First-principles data

ωB97M-V//ωB97X-D3(BJ) gives the fragmentation of an isolated Cr(C2H4)(CO)5 molecule into Cr(CO)5⁻ and C2H4 upon electron attachment (remark: not checked against measurements) a thermochemical threshold at 0 K of -0.78 eV.

HSE06 on r²SCAN geometries predicts that a Zn atom (bonded to 4 O; to 5 O without the defect; 2.73 Å from the defect) at an O vacancy (charge +2; the missing O was bonded to 1 In, 1 Ga and 1 Zn; nearest metals In at 2.3 Å, Zn at 2.7 Å, Zn at 2.7 Å, Ga at 3.2 Å and Ga at 3.4 Å) in amorphous 4:2:3 indium-gallium-zinc oxide (remark: such values missed their lab check; a learned potential made the glass; includes a lasting rearrangement of the glass) has a C_Q (e²qQ/h) of ⁶⁷Zn of 38.1 MHz.